We ran r²SCAN+rVV10 on the reaction OH* + HCOOH → O2CH* + H2O (surface group's replacement) on hydroxylated hexagonal La2O3(0001), with 10.0 OH per nm² (1.20 nm² cell) (remark: the product isn't quite the equation's) and found that its La-O internuclear distance across the new bond in the optimized product structure is 2.75 Å.

We ran r2SCAN on an O atom (bonded to 2 Ga and 1 Zn; 2.98 Å from the defect) at an O vacancy holding one H (charge +1; as H on metal; the missing O was bonded to 3 Ga; nearest metals Ga at 1.6 Å, Ga at 2.7 Å, Ga at 3.2 Å, Ga at 3.4 Å and Zn at 3.4 Å) in amorphous Ga-Zn mixed oxide with a molar Ga-to-Zn ratio of 2:1 (remark: not checked against measurements; a learned potential made the glass; without the cell's charged background, about 0.2 eV higher per unit of positive charge; with the core hole its sign may differ) and found that its initial-state O 1s core-level binding energy shift relative to the O average in the defect-free film is 0.11 eV and its change in the atom's initial-state O 1s binding energy on introducing the defect is 0.13 eV.

We ran r2SCAN on the Zr_C defect in diamond (carbon) (total spin moment of 0 μB in the 0 charge state and 1 μB in the -1 charge state) and found that its mass-weighted displacement ΔQ between charge states 0 and -1 is 4.41 amu^½ Å and its peak atomic displacement for the 0/-1 charge-state pair is 0.43 Å.

When Au on Si's site in 3C-SiC (space group F-43m) (in its lowest form at each charge) is calculated with r2SCAN (remark: the spin is unsure; not checked against measurements), the acceptor ionization energy (0/-) is 1.36 eV, the pressure coefficient of the (0/-1) charge transition level with respect to the valence band edge is 3 meV/GPa and the pressure dependence of the (0/-1) level depth below EC, d(EC − ET)/dP is -6 meV/GPa.

We ran HSE06 on the Si_Hf–Ti_Hf complex in hafnon (hafnium silicate) (charge +1, spin 1/2, about C1 symmetry, nucleus: Hf with 8 O at 2.07 to 2.48 Å, 2.16 Å from the atom with the most spin) and found that its Voronoi atomic spin population ρ is -0.011 electrons, its p-projected spin magnetization within the atom's PAW sphere is -0.001 electrons and its d-orbital spin population in the atom's PAW sphere is -0.011 electrons.

We ran rev-vdW-DF2 on Al(CH3)2BrCl adsorbed on Al-terminated D023-ZrAl3(110) (remark: this method missed its lab check) and found that its ΔEf (vs. Al(s), HBr(g), CH₄(g), HCl(g), H₂(g)) is -2.76 eV.

We ran optB88-vdW//rev-vdW-DF2 on the elementary step N₂O* → N₂* + O* on O-covered Mo(110) with 10.7 preadsorbed O atoms per nm² (cell cross-section 1.12 nm^2) (remark: not checked against measurements; the layer rearranges into a higher form than its reference, and a lower one may exist; an adsorbed state may be short-lived; it may split as it lands; the layer has a lower arrangement that the search missed) and found that its ΔE_rxn (species adsorbed separately) is -3.17 eV.

When an O atom (bonded to 1 In, 1 Ga and 2 Zn; 2.85 Å from the defect) at an O vacancy (charge 0; the missing O was bonded to 3 In and 1 Zn; nearest metals In at 1.9 Å, In at 2.2 Å, Zn at 2.5 Å, In at 2.6 Å and Ga at 3.2 Å) in amorphous In-Ga-Zn oxide (In:Ga:Zn = 4:1:1) is calculated with r2SCAN (remark: not checked against measurements; a learned potential made the glass; with the core hole its sign may differ), the initial-state O 1s core-level binding energy shift relative to the O average in the defect-free film is 0.50 eV and the change in the atom's initial-state O 1s binding energy on introducing the defect is 0.58 eV.

When the Cl_O–Li_Ga complex in beta-gallium oxide (charge +1, spin 1, on the Ga site with 4 O at a mean 1.84 Å and the O site with 3 Ga at a mean 1.91 Å, about Cs symmetry, nucleus: O with 3 Ga at 1.86 to 2.04 Å, 2.4 Å from the atom with the most spin, mean of 2 alike) is calculated with r²SCAN on HSE06 geometries (remark: in a test radical the isotropic part was over 25% off the all-electron value), the isotropic part of the ¹⁷O hyperfine tensor is -25.6 MHz and the anisotropic ¹⁷O hyperfine coupling constant b (A∥ = a + 2b) is -17.6 MHz.

We ran r2SCAN on a C adatom dangling bond above a second-layer C, backed by three Si, near the nitrided SiO₂/4H-SiC interface on the polar faces (0.5 Å into the amorphous SiO2 from interface 1, the Si face, (0001), of 4H-SiC against nitrided SiO2, total charge -1, reaction: C-H + H in a bond of the channel → bare C + H2) (remark: one path at one site in one model; the bonds that change differ from those named; a lower spin state wasn't relaxed; the same calculation in HSE06 missed its lab check) and found that its ETS − EIS is 4.35 eV, its back-reaction barrier, Eb,rev is 0.93 eV and its EFS − EIS is 3.41 eV.

When a free-standing (110)-cut membrane of rutile-structured SnO₂ (P42/mnm) comprising 6 cationic layers (2×1, no adsorbates, 2 In_Sn + 1 V_O / 43 Å², dopants in the outermost cation layer) is calculated with PBEsol on r²SCAN+rVV10 geometries (remark: not checked against measurements), the solution energy (taking up bixbyite In2O3 and giving off rutile SnO2) is 0.076 eV per In and the Δ(E_vac,near − E_vac,far) on doping (faces near to and far from the dopants) is -0.73 eV.

We ran PBEsol on cleavage through a sheet of Sb on Fe sites in the (100) plane of Fe (space group Im-3m) (3.22 Sb per nm² or 1 per 4 primitive cells of the plane, neutral cell, cut between atomic planes 1.39 Å apart) and found that its cleavage stress σ at an opening of 2.2 Å (unrelaxed) is 7.80 GPa.

When a Zn atom (bonded to 5 O at 1.99 to 2.12 Å) in non-crystalline In–Ga–Zn oxide with [In]:[Ga]:[Zn] = 2:3:1 (defect-free quenched configuration #3) is calculated with r2SCAN (remark: such values missed their lab check; a learned potential made the glass), the ⁶⁷Zn NMR quadrupolar coupling parameter C_Q is 20.7 MHz and the quadrupole asymmetry parameter η is 0.47.

We ran HSE06 on the Co_Nb defect in B-niobium pentoxide (space group C2/c, monoclinic) (remark: this method missed its lab check on levels) and found that its zero-phonon line (ZPL) for hole capture at q = -3 is 2.27 eV, its relaxation energy E_rel (hole capture, initial charge -3) is 0.86 eV, its mean energy of the phonons coupled to hole capture by a centre of charge -3 is 83 meV, its lower limit of the Huang-Rhys parameter for hole capture at q = -3 is 10.4, its classical hole capture barrier (q = -3) is 0.58 eV and its luminescence peak if a centre of charge -3 captures a hole radiatively is 1.41 eV.

We ran HSE06 ΔSCF on r²SCAN+rVV10 geometries on a Hf atom (in C6H17HfN2O; bonded to O and 2 N, and to 3 O of the surface) of the adsorbed product of the step O-Hf(NEtMe)3* + H2O → O-Hf(NEtMe)2(OH)* + HNEtMe (earlier: Hf(NEtMe)4 binds at O-H and loses NEtMe as HNEtMe) on OH-terminated amorphous InGaZnO₄ (6.9 OH nm⁻²) (0.86 nm⁻² coverage) (remark: its lab check passed, but had no case like this; one small patch, and a learned potential made the glass; the surface is metastable, as it has a lower form; its calibration, in a metal, may not carry over; the product may have lower forms; less sure for a transition metal in a compound) and found that its Hf 4f7/2 core ionization energy (relative to the vacuum level of the surface with no adsorbate, calibrated using one experimental peak) is 20.41 eV.

When the gas-phase ligand exchange Ru(acac)2(CO)2 + Al(CH3)2Cl → Ru(acac)Cl(CO)2 + Al(acac)(CH3)2 (acac: acetylacetonate) is calculated with ωB97M-V//ωB97X-D3(BJ) (ωB97X-V for some structures) (remark: not checked against measurements), the TS enthalpy at 298 K relative to separated reactants (singlet pathway, step 1 of 2) is -44.6 kJ/mol.

When layered hexagonal phase of AlN containing magnesium at 8.33% and tin at 8.33% of the cation sites, constrained to stay flat (unstressed, disorder represented by a single Al₄₀Mg₄Sn₄N₄₈ quasirandom cell) is calculated with r²SCAN+rVV10, the effective coordination number of aluminum is 4.5, the mean bond distance of Al to its bonded neighbours is 1.949 Å, the effective coordination number of magnesium is 4.8, the mean bond distance of Mg to its bonded neighbours is 2.081 Å, the effective coordination number of tin is 4.8 and the mean bond distance of Sn to its bonded neighbours is 2.070 Å.

We ran rev-vdW-DF2 on the band of the Hf-N stretch of N bonded to two C and Hf (mixed with the rock of CH3 bonded to N; symmetric N-C stretch of CH3 bonded to N; one mode per cell) at the reacting site before the step O-H* + (O)2Hf(C5H5)(NMe2)* → (O)3Hf(C5H5)* + HNMe2 (earlier: HfCp(NMe2)3 binds at O-H and loses NMe2 as HNMe2, then the grafted group loses NMe2 as HNMe2 to another O-H) on a-SiO₂ (4.1 OH/nm²) (supercell cross-section 1.5 nm²) (remark: not checked against measurements; one small patch, and a learned potential made the glass) and found that its integrated IR absorption intensity per cell, polarised along the surface normal is 1.3 km/mol.

We ran RPBE on r²SCAN geometries on the Pd_C defect in zirconium carbide (ZrC) (space group Fm3̄m, cubic) (remark: not checked against measurements) and found that its defect formation energy of dissolved Pd, carbon chemical potential from diamond, Pd from its bulk is 3.36 eV.

We ran HSE06 on the F_O–Mg_Al complex in theta-alumina (space group C2/m, monoclinic) (charge -1, spin 1/2, on the O site with 3 Al at a mean 1.83 Å and the Al site with 6 O at a mean 1.93 Å, about C1 symmetry, nucleus: F with 2 Al at 1.85 to 1.89 Å and 1 Mg at 2.14 Å, part of the defect, 1.89 Å from the atom with the most spin) (remark: this charge is never the stable one; in a test radical the isotropic part was over 25% off the all-electron value) and found that its smallest-magnitude ¹⁹F HFC tensor principal component is 1062 MHz, its middle-magnitude ¹⁹F HFC tensor principal component is 1067 MHz, its principal fluorine-19 hyperfine coupling of greatest magnitude is 1227 MHz and its AFC^core(¹⁹F) is -12.7 MHz.

When the gas-phase oxidative addition Cu(acac) + SiH4 → CuH(SiH3)(acac) (acac: acetylacetonate) is calculated with PBE0-D3(BJ)//ωB97X-D3(BJ) (remark: the same calculation in ωB97M-V missed its lab check on transition metals' reaction enthalpies; a species has a lower, rearranged form; a species is a high-lying triplet, not what would really form), the ΔH_rxn at 298 K is 171.5 kJ/mol.

We ran PBEsol ΔSCF on HSE06 geometries on a Si atom (bonded to 3 Si at 2.35 to 2.50 Å; 2.0 Å from the defect's centre; 7.6 Å into the Si0.75Ge0.25 from the other interface) at a Si vacancy (charge -1; spin moment 1 μB; 7.6 Å into the Si0.75Ge0.25 from the interface) in a stack of pseudomorphic Si₀.₇₅Ge₀.₂₅/Si(001) (remark: atoms' shifts narrowly missed their lab check; one small model of the interface; includes a move of the unpaired electrons, which photoemission may not show; the frozen core made Si's shifts 12% too large in test molecules) and found that its final-state contribution to the Si 2p binding-energy shift relative to the mean line inside defect-free Si₀.₇₅Ge₀.₂₅ is -0.43 eV.

When the Au_Ta defect in ferroelectric lithium tantalate is calculated with HSE06 (remark: spin-orbit coupling matters here, and is left out; less sure for a partly filled d or f shell; a charge may not be stable; the host's gap is unsure), the donor level (+/0) above Ev is 0.91 eV, the donor ionization energy (+/0) is 4.52 eV, the acceptor ionization energy (0/-) is 2.65 eV, the acceptor level (0/-) below Ec is 2.78 eV, the double acceptor level (-/2-) above Ev is 2.66 eV and the double acceptor level (-/2-) below Ec is 2.76 eV.

When the gas-phase ligand exchange Ta(CH3O)5 + SiH3N(CH3)2 → Ta(N(CH3)2)(CH3O)4 + SiH3OCH3 is calculated with ωB97X-D3(BJ), the first reactant's reacting Ta–O bond length is 1.92 Å, the MBO(Ta–O) for the reacting bond in the first reactant is 1.05, the Ta Hirshfeld charge (first reactant) is 0.87 e, the internuclear distance of the reacting Si–N bond in the second reactant is 1.72 Å, the MBO of the reacting Si–N bond in reactant 2 is 1.11 and the net atomic charge of Si in the second reactant from Hirshfeld analysis is 0.34 e.

When the reaction AlH2(EtCp)* → AlH2* + (EtCp)* on Al/Ru-terminated RuAl(110) is calculated with r²SCAN+rVV10//rev-vdW-DF2 (remark: this method puts whole depositions too far uphill; an adsorbate's ring lies on the surface, and has nearly left its metal; the slab's lower magnetic state isn't used), the ΔE_rxn (species adsorbed separately) is 0.04 eV.

When Co_Al at the Σ7 (321)[1̄11] STGB in CsCl-type NiAl (solute coverage of 3.26 nm⁻²) is calculated with LDA + Landauer transport (remark: the same calculation in r2SCAN missed its lab check on pure metals' clean boundaries; the functionals differ widely on the added resistance; what a magnetic solute adds depends strongly on the functional; may not be converged), the spin-up resistance-area product is 1.47 fΩ m² and the specific resistance of the spin-down channel is 1.73 fΩ m².

When a free-standing (011) film of 8 cation layers cut from polar orthorhombic (Pca21) ZrO2 (polar axis c, bare) is calculated with one-shot HSE06 on r²SCAN+rVV10 orbitals and geometries (remark: not checked against measurements; it may have no barrier to the lower form; only metastable; the k-mesh can miss a band edge), the electron affinity from the bulk CBM at the positive polar surface is 0.48 eV and the bulk-referenced electron affinity (negative polarization face) is 2.19 eV.

We ran LDA on a parallel WGe₂N₄ bilayer sliding from AbBcBbA BcCaCcB to AbBcBbA CaAbAaC stacking (sites labeled bottom to top, uppercase for anions and lowercase for cations) (remark: not checked against measurements; the LDA lacks long-range dispersion) and found that its layer-layer binding energy is 10.78 meV Å⁻².

When CHC(C)NH* dissociation to CHC(C)N* + H* on the CoSi₂(110) surface exposing both Co and Si is calculated with optB88-vdW//rev-vdW-DF2 (remark: not checked against measurements), the ΔE_rxn (species adsorbed separately) is 0.10 eV.

We ran r²SCAN on HSE06 geometries on the Be_Ga–Zn_Ga complex in wurtzite gallium nitride (charge -1, spin 1/2, about C1 symmetry, nucleus: Ga with 4 N at 1.94 to 1.95 Å, 1.95 Å from the atom with the most spin) and found that its ⁶⁹Ga quadrupolar coupling constant CQ is 6.46 MHz and its Voronoi atomic spin population ρ is -0.005 electrons.

When the ligand transfer F* + WCl6 → Cl* + WFCl5, which hands Cl to a top Li atom (originally bonded to 5 F) on (100) LiF surface (1.18 nm^2 surface supercell) is calculated with HSE06-D3(BJ)//r²SCAN+rVV10 (remark: not checked against measurements), the pre-reaction adsorption energy, negative for a bound state is -0.77 eV, the net reaction energy including product desorption, relative to the separated reactants is -0.03 eV, the final-state energy before desorption, relative to the separated reactants is -0.87 eV and the E_des of the gaseous product is 0.84 eV.

We ran PBEsol on HSE06 geometries on the N_O–Sc_Hf complex in o-hafnium oxide (space group Pca2₁, orthorhombic) (charge +1, spin 1/2, on the O site with 3 Hf at a mean 2.10 Å, about C1 symmetry, nucleus: Sc with 6 O at 1.99 to 2.27 Å and 1 N at 2.08 Å, part of the defect, 2.08 Å from the atom with the most spin) (remark: transition-metal guests' couplings missed their lab check; the electron may be partly the host's own) and found that its isotropic ⁴⁵Sc hyperfine coupling constant A_iso is -7.30 MHz and its ⁴⁵Sc dipolar hyperfine coupling constant T (A∥ = a_iso + 2T) is 3.72 MHz.